Computed values

Crystal; Symmetry; Case; Theory; Remark; Result
MgZnSSe; P2/m; at 9 GPa; r²SCAN; -; "a-axis lattice constant 6.256 angstrom; unit-cell parameter b 3.607 angstrom; c-axis lattice parameter 6.263 angstrom; density 5.005 g/cm^3; average nearest-neighbor distance 2.531 angstrom"
Mo3Fe; Pm-3n; on the lattice of V3Fe; r2SCAN+rVV10; -; "spin polarization near the Fermi level 13.81 %; largest local spin magnetic moment μ_spin 1.977 Bohr magnetons"
La3CuSiS7; P63, No. 173; -; GGA-PBEsol; -; electron band mass 0.80 m_0
C2H5N11O2; P-1, No. 2; pressure: 4.5 GPa; rVV10; doubtful; directionally averaged hole effective mass (harmonic mean) 6.369 m_0
BaMgCo5P2; P4/mmm, No. 123; -; MACE-MPA-0 (machine-learned potential); -; lowest optical-branch frequency at the BZ center (negative for an imaginary mode) 87.37 cm-1
ZrSnSi2O8; I-4, No. 82; (001) in-plane biaxial strain of -1.5%; r²SCAN; doubtful; directionally averaged hole effective mass (harmonic mean) 1.723 m_0
Ni5Sn; R32, No. 155; spin-restricted; GGA-PBEsol; -; atomic volume 11.8 Å3/atom
IrCo3; Pm-3m; on the lattice of IrPd3; r2SCAN+SOC; -; "largest local spin magnetic moment μ_spin 2.203 Bohr magnetons; highest atom-resolved orbital moment mL in absolute value 0.181 Bohr magnetons"